compound, space group, theory, enthalpy of formation [eV atom⁻¹]
LiBa2AgP2, P-6m2, r²SCAN, -1.00